Calculated properties

According to r2SCAN+SOC, neutral Zn on the Ga site (Zn$_{\mathrm{Ga}}$) in intermetallic VZn$_{2}$Ga (space group P4/mmm, No. 123) (32-atom host supercell, chemical potentials taken from the elemental phases) has a formation energy E$_{f}$ of 0.18 eV.